With DFT-HSE06, we obtain for an Al vacancy near the SiO₂/polar-Al₀.₂₅Ga₀.₇₅N interfaces (3.9 Å into the Al0.25Ga0.75N from interface 2, the N face, (000-1), of Al0.25Ga0.75N against SiO2, at a site bonded to 4 N) (remark: one site in one model; not converged with the cell's size; this method missed its lab check) a 0/-2 trap level above the Al₀.₂₅Ga₀.₇₅N valence band edge of 1.68 eV, a (0/-2) charge transition level below the CBM of Al₀.₂₅Ga₀.₇₅N of 2.04 eV, a Fermi level above the amorphous SiO₂ VBM at which charge states 0 and -2 have equal formation energy of 2.61 eV and a trap depth below the conduction band of amorphous SiO₂, 0/-2 transition of 4.86 eV.

With optB88-vdW//rev-vdW-DF2, we obtain for the SiH₂I₂* → SiH₂I* + I* elementary reaction on Si-terminated IrSi ((011) facet, axes b < a < c) with an Si precoverage of 7.6 per nm² (1.57 nm² cell) (remark: the same calculation in rev-vdW-DF2 missed its lab check on clean surfaces' barriers; DFT didn't follow the whole path) an activation barrier relative to the adsorbed reactant of 0.12 eV and a TS energy vs. gas-phase reactant of -0.58 eV.

With DFT-PBEsol, we obtain for the band of the Ga-O stretch of O bonded to Ga, Hf, In and Zn (mixed with the Zn-O stretch of O bonded to Ga, Hf, In and Zn; one mode per cell) at the reacting site after the step O-HfCl3* + H2O → O-HfCl2(OH)* + HCl (earlier: HfCl4 binds at O-H and loses Cl as HCl) on amorphous InGaZnO4 with 6.9 OH per nm² (1.2 nm² cell) (remark: such values missed their lab check in r2SCAN+rVV10; one small patch, and a learned potential made the glass; other bonds also changed, which the equation doesn't show; the product may have lower forms) a harmonic wavenumber of 587 cm⁻¹.

Calculations on an O atom (bonded to 4 In; 2.78 Å from the defect) at an O vacancy (charge 0; the missing O was bonded to 3 In; nearest metals In at 1.6 Å, In at 1.9 Å, In at 2.1 Å, In at 3.6 Å and In at 3.6 Å) in amorphous In-Zn oxide (In:Zn = 5:1) with LAK on r²SCAN geometries (remark: such values missed their lab check; a learned potential made the glass; the sign means little, as η is near 1) yield a ¹⁷O quadrupolar coupling constant C_Q of -2.21 MHz.

Calculations on HCl attack on an Y(OH)F(H₂O)-OY(OH)₂(H₂O) cluster representing Y₂O₃ with Y–O bond rupture in aqueous medium (3 further explicit waters, etchant at 1 mol/L, its parts already together, an alternative to the lowest path found, a path on which the metal first binds the new group) with ωB97M-V/C-PCM//B3LYP-D4 (remark: this method missed its lab check; the metal has fewer neighbors than in many solids, so may react far more easily than its film; the metal may hold too few waters; ωB97M-V's barriers on metals are below measured ones; forms with a further bridge, which can be much lower, were left out) yield a largest free energy barrier at 25 °C measured from the reactants or any preceding minimum of 94.7 kJ mol⁻¹.

Calculations on WF₆ on the Si-terminated tetragonal WSi₂(112) surface at an initial W coverage of 18.5 atoms/nm² (1.24 nm² cell) with rev-vdW-DF2 (remark: an adsorbed state may be short-lived; it may split as it lands; the layer is metastable) yield a q_ads (Bader) of -1.93 e, a work function shift upon adsorption of 0.69 eV and a highest harmonic vibrational frequency of the adsorbate of 581 cm⁻¹.

Calculations on one excess Sn atom in hydrogenated a-SiCN at 21 at.% H (mean over cells' lowest sites) with r²SCAN+rVV10 on r²SCAN geometries (remark: not checked against measurements; the glass is a bond-switching model; the guest binds to a flaw of the glass in some cells; charge or spin leaves the guest in some cells; a charge between them is left out, as it didn't stay on the guest; inside a band) yield a transition level ε(4+/2+) measured from the VBM of -0.17 eV.

With RPBE//r²SCAN+rVV10, we obtain for the reaction O-TaCl4* + H2O → O-TaCl3(OH)* + HCl (co-reactant's ligand exchange; following O-H* + TaCl5 → O-TaCl4* + HCl; the grafted Ta is bonded to two O of the surface) on monoclinic HfO₂(1̄11) hydroxylated to 2.3 terminal OH/nm² and 2.3 bridging OH/nm² (1.31 nm² cell) (remark: not checked against measurements; the reference surface relaxed to a lower form; the surface rearranged as it relaxed) a reaction energy from separated reactants to separated products of 0.03 eV and an overall reaction energy at the most favourable site found (isolated reactants → isolated products) of -0.37 eV.

With B2GP-PLYP-D3(BJ)//ωB97X-D3(BJ), we obtain for the gas-phase dissociative ionization e⁻ + Nb(O)Et3 → Nb(O)Et2 + C2H5⁺ + 2 e⁻ (remark: not checked against measurements) a thermodynamic energy threshold E_thr at 0 K of 10.83 eV.

With harmonic transition-state theory on RPBE//rev-vdW-DF2, we obtain for the reaction Ti(CH3CH(CH3)O)4* + H* → Ti(CH3CH(CH3)O)3* + CH3CH(CH3)OH* on Si-terminated C54-TiSi2(111) (remark: the saddle is only one stage's, and another may be higher; DFT didn't follow the whole path) a log10 k_fwd (s⁻¹ per site, unit coverages) at 200 °C of -6.0, a log10 k_fwd (s⁻¹ per site, unit coverages) at 300 °C of -2.6 and a log10 k_fwd (s⁻¹ per site, unit coverages) at 400 °C of -0.3.

Calculations on an O atom (of a hydroxyl; neighbours Zn at 2.10 Å (which has 4 O), In at 2.24 Å (6 O), In at 2.30 Å (6 O); H at 0.984 Å; 0.98 Å from the defect) at interstitial H (charge +1; as a hydroxyl; nearest metals Zn at 2.4 Å, Zn at 2.4 Å, In at 2.5 Å, In at 2.6 Å and In at 2.7 Å) in amorphous In-Ga-Zn oxide (In:Ga:Zn = 2:1:3) with HSE06 ΔSCF on r²SCAN geometries (remark: a learned potential made the glass; without the cell's charged background, about 0.2 eV higher per unit of positive charge) yield an oxygen 1s core-level binding energy minus its mean value in the film without defects of 1.44 eV.

Calculations on the Nᵢ defect in 4H-silicon carbide (space group P6₃mc) (4H polytype, charge -1, no free-carrier scattering, 1e20 defects/cm³) with HSE06 (partly with r²SCAN force constants) + T-matrix and Boltzmann transport (remark: the same calculation in r2SCAN missed its lab check on dopants that give free carriers; the defect's scattering is probably a little low; from a small supercell, whose images affect the defect strongly) yield an average rate of phonon scattering by defects at 2 THz from bond-stiffness changes alone of 0.98 ns⁻¹, an average rate of phonon scattering by defects at 3 THz from bond-stiffness changes alone of 8.6 ns⁻¹, an average rate of phonon scattering by defects at 4 THz from bond-stiffness changes alone of 91 ns⁻¹, an average rate of phonon scattering by defects at 6 THz from bond-stiffness changes alone of 64 ns⁻¹, an average rate of phonon scattering by defects at 8 THz from bond-stiffness changes alone of 79 ns⁻¹ and an average rate of phonon scattering by defects at 12 THz from bond-stiffness changes alone of 91 ns⁻¹.

With DFT-r2SCAN, we obtain for a Zn atom (bonded to 3 O; 3.92 Å from the defect) at an O vacancy holding one H (charge +1; as H on metal; the missing O was bonded to 3 Ga; nearest metals Ga at 1.7 Å, Ga at 1.8 Å, Ga at 2.6 Å, Ga at 3.3 Å and Ga at 3.4 Å) in amorphous Ga-Zn-O with Ga:Zn = 5:1 (remark: not checked against measurements; a learned potential made the glass; includes a lasting rearrangement of the glass; without the cell's charged background, about 0.2 eV higher per unit of positive charge; with the core hole its sign may differ) an initial-state Zn 1s core-level binding energy shift relative to the Zn average in the defect-free film of 0.25 eV and a Zn 1s binding energy shift in the initial-state approximation, relative to the same atom without the defect of 0.05 eV.

With DFT-r2SCAN, we obtain for the Mo(Ru) defect in Ru (ruthenium) (space group P6₃/mmc) (96-site supercell) a second principal value P2 of the elastic dipole tensor of 3.9 eV and a highest eigenvalue of the force-dipole tensor of 4.8 eV.

With transition-state theory with Eckart tunneling on ωB97M-V//ωB97X-D3(BJ), we obtain for the gas-phase protolysis Ru(CH2CHCH2)2(cod) + N2H4 → Ru(CH2CHCH2)(NH2NH)(cod) + CH3CHCH2 (cod: 1,5-cyclooctadiene) (remark: this method missed its lab check on rates; a far lower saddle may exist) a log10 rate constant (cm3 molecule-1 s-1, 100 °C, high-P limit) of -28.8, a log10 rate constant (cm3 molecule-1 s-1, 200 °C, high-P limit) of -25.9, a log10 rate constant (cm3 molecule-1 s-1, 300 °C, high-P limit) of -23.9 and a log10 rate constant (cm3 molecule-1 s-1, 400 °C, high-P limit) of -22.5.

Calculations on [Mg(C₄H₅O₆)(H₂O)₅]⁺(aq) (octahedral, singlet, ligand bound by 1 carboxyl O, protonated at alcohol O ×2 and carboxyl O; ligand, in any protonation state: L-tartrate) with B3LYP-D4/C-PCM with 12 explicit outer waters yield a mean length of the Mg–O bonds to the ligand's carboxyl donors of 2.075 Å, a mean bond length ⟨Mg–Ow⟩ of 2.112 Å, a number of hydrogen bonds donated to outer-sphere water molecules of 9 and a number of H-bonds accepted from outer-shell waters of 7.

Calculations on a short-circuited Pt(111)/Hf₀.₅Zr₀.₅O₂(111)/Pt(111) capacitor with the film in the ferroelectric Pca2_1 phase (6 cation planes thick, ordered alloy, fcc Pt strained to fit the film, abrupt single-domain model, polarization counted from cubic fluorite, with Si in place of all the outermost cations at its top interface, polarized toward the top interface) with TASK on r²SCAN+rVV10 geometries (remark: not checked against measurements; an electrode reconstructed; rough, as the potential in the film isn't linear) yield an electric field in the film perpendicular to the interfaces (positive in the polarisation direction) of -2.7 MV/cm.

With DFT-HSE06, we obtain for a single oxygen vacancy flanked by 2 N that substitute for 2 O, near the interface of amorphous Al₂O₃ on amorphous InGaZnO₄ (0.2 Å into the amorphous InGaZnO4 from interface 1) (remark: one site in one model; involves a charge at which two N have bonded as N2 or its anion; the defect moves or rebonds away from this site) a peak single-atom spin from Hirshfeld population analysis, on N, in the +3 charge state of 0.59 μB.

Calculations on a bilayer of PtSSe (S-Pt-Se from the bottom) on PtSSe (Se-Pt-S from the bottom) in AcB CaB stacking (sites lettered from the bottom, anions in capitals) with HSE06 on r²SCAN+rVV10 geometries (remark: not checked against measurements) yield a highest valence-band energy minus the top-side vacuum energy, at 0.23 of the way from the Γ point to the K point of -5.558 eV, a VBM weight on layer 1 from the bottom of 47 %, a VBM weight on layer 2 from the bottom of 53 %, a CB minimum w.r.t. the vacuum above the top surface (k at 0.50 of Γ→M) of -4.135 eV, a fraction of the CBM probability density in layer 1 from the bottom of 57 % and a fraction of the CBM probability density in layer 2 from the bottom of 43 %.

Calculations on an O atom (bonded to 1 In and 3 Zn; 3.03 Å from the defect) at interstitial H (charge -1; as H on metal; nearest metals Zn at 1.7 Å, Zn at 1.7 Å, Zn at 1.9 Å, Zn at 3.1 Å and Zn at 3.2 Å) in amorphous In-Zn-O with In:Zn = 1:5 with DFT-r2SCAN (remark: such values missed their lab check; a learned potential made the glass; usually not the lowest form at this charge) yield a ¹⁷O quadrupolar coupling constant C_Q of 1.73 MHz and a quadrupole asymmetry parameter η of 0.38.

Calculations on O interstitial near the amorphous HfO₂/amorphous Al₂O₃ interface (0.1 Å into the amorphous Al2O3 from interface 2, bonded to 1 Al + 2 Hf + 1 O at charge 0, bonded to 1 Al + 2 Hf at charge -2) with DFT-HSE06 (remark: one site in one model) yield a total spin magnetisation in charge state -1 of 1 μB, a nearest-neighbour distance of the O atom (O–Al), q = -1 of 2.008 Å, an intrinsic atomic orbital charge, O atom, q = -1 of -0.58 e and a peak single-atom spin from Hirshfeld population analysis, on O, in the -1 charge state of 0.49 μB.

With DFT-r2SCAN, we obtain for solute Ti atoms in RuSi (ruthenium monosilicide) (space group Pm3̄m) (rich limits set by the pure elements or spontaneous vacancies, ignoring other compounds) (remark: this method missed its lab check; this route is in doubt) an equilibrium activation energy for diffusion by the Ru vacancy mechanism, relative to its most stable site (Ru-rich limit) of 6.33 eV and an equilibrium activation energy for diffusion by the Ru vacancy mechanism, relative to its most stable site (Si-rich limit) of 5.51 eV.

Calculations on single Hf atom on freestanding 1H-MoSe₂ monolayer with two adjacent Se column vacancies (four Se atoms missing) with RPBE on r²SCAN+rVV10 geometries (remark: the same calculation in r2SCAN+rVV10 missed its lab check; at its deepest site the atom has taken the place of one Mo, which it pushed off) yield an E_sheet + E_free atom − E_sheet+atom at the most stable site of 5.98 eV and a most favorable site energy, adatom on the perfect sheet as reference of -4.50 eV.

With r²SCAN + transition-state theory with a kT/h prefactor, we obtain for dangling bond on a silicon atom with two Si and one O nearest neighbors, in the vicinity of the HfSiO₄/Si(001) interface (0.6 Å into the Si from interface 2, the lower (001) face of Si against HfSiO4, total charge 0, reaction: Si-Cl + H2O → Si-OH + HCl) (remark: one path at one site in one model; more than one step, with one saddle converged; not checked against measurements) a log10 of the ZPE-corrected forward rate constant in s⁻¹ at 125 °C of -5.3, a log10 of the ZPE-corrected forward rate constant in s⁻¹ at 400 °C of 2.4, a zero-point-corrected log10 of the reverse reaction rate in s⁻¹ at 125 °C of 10.9 and a zero-point-corrected log10 of the reverse reaction rate in s⁻¹ at 400 °C of 12.0.

With r²SCAN+rVV10, we obtain for the etch step (*NH)2(*O)SiF + HCl(g) → (*NH)2SiClF + *OH (HCl breaking the Si-O back bond) on amorphous Si₂N₂O with 1.7 × 10¹⁴ NH₂/cm², 3.4 × 10¹⁴ OH/cm² and 3.4 × 10¹⁴ NH/cm² (at the Si that starts bonded to F at 1.59, O at 1.64, N at 1.69 and N at 1.71 Å, whose 1.64 Å bond breaks, 1.18 nm² cell) (remark: one patch of a glass that a learned potential made; one site of one small amorphous model; the surface is metastable, as it has a lower form) a Si-Cl distance at the transition state (a bond that the reaction forms) of 2.36 Å, a O-H distance at the transition state (a bond that the reaction forms) of 0.98 Å, a chlorine–hydrogen separation in the transition state for the bond that breaks of 2.46 Å and a silicon–oxygen separation in the transition state for the bond that breaks of 1.97 Å.

Calculations on an O atom (neighbours Ga at 1.86 Å (which has 4 O), Zn at 1.97 Å (4 O), Zn at 2.10 Å (4 O), In at 2.39 Å (6 O)) in a-InGaZnO (In:Ga:Zn = 1:1:2) (defect-free, quenched sample 7) with r²SCAN ΔSCF (remark: not checked against measurements; a learned potential made the glass) yield an oxygen 1s core-level binding energy minus its mean value in the film without defects of 0.45 eV.

With LAK on r²SCAN geometries, we obtain for an O atom (bonded to 2 In and 1 Zn; 3.99 Å from the defect) at an O vacancy holding one H (charge -1; as H on metal; the missing O was bonded to 1 In, 1 Ga and 1 Zn; nearest metals Ga at 1.5 Å, Zn at 1.9 Å, In at 2.0 Å, Zn at 3.4 Å and Zn at 3.7 Å) in amorphous In-Ga-Zn oxide (In:Ga:Zn = 2:1:2) (remark: such values missed their lab check; a learned potential made the glass; it may ionize in a larger cell; metals trap two of the electrons, and in HSE06 such forms are almost never as stable as charge +1) a ¹⁷O quadrupolar coupling constant C_Q of 4.50 MHz.

With r²SCAN+rVV10, we obtain for cation-codoped polar orthorhombic ZrO₂ containing Ge (6.25% of cation sites) and Ti (6.25% of cation sites) (stress-free, one quasi-random Zr28Ge2Ti2O64 cell) (remark: the polar phase is strongly distorted) an effective coordination number of O of 3.0 and a mean bond length around O of 2.091 Å.

With ωB97M-V/C-PCM//B3LYP-D4, we obtain for the aqueous reaction H2O2 + Ga(NH2)2(NH3)(NHGa(NH2)2(NH3)) → Ga(NH2)2(NH3)(OOH) + Ga(NH2)3(NH3) (undissociated molecules at 1 mol/L in pure water, no explicit solvent) (remark: checked against only a few measurements) a reaction free energy at 25 °C of -12.6 kJ mol⁻¹.

Calculations on gaseous Zr(MeCp)2(OMe) (name: methoxobis(methylcyclopentadienyl)zirconium) with binary-encounter-Bethe (BEB) theory on G0W0 levels//ωB97X-D3(BJ) (remark: not checked against measurements) yield a kiz (Maxwellian, Te = 2 eV) of 3.1e-15 m³/s, a kiz (Maxwellian, Te = 3 eV) of 1.5e-14 m³/s, a kiz (Maxwellian, Te = 5 eV) of 7.4e-14 m³/s and a kiz (Maxwellian, Te = 10 eV) of 3.2e-13 m³/s.

Calculations on monoclinic HfO₂:(N,F) (P21/c, N on 3.12% and F on 3.12% of anion sites) (stress-free, Hf32O60N2F2 cell) with HSE06 on r²SCAN+rVV10 geometries (remark: not checked against measurements) yield a ΔE relative to the polar Pca2_1 phase of -76.9 meV per formula unit.

With r²SCAN ΔSCF, we obtain for a nearest-neighbor C(N)–C(N) pair in AlN (aluminum nitride) (charge 0, atom: C with 4 Al at 1.93 to 2.00 Å, part of the defect) (remark: such values missed their lab check) an initial-state term of ΔEB(C 1s) (reference: C on the N site, defect charge -1) of 2.91 eV.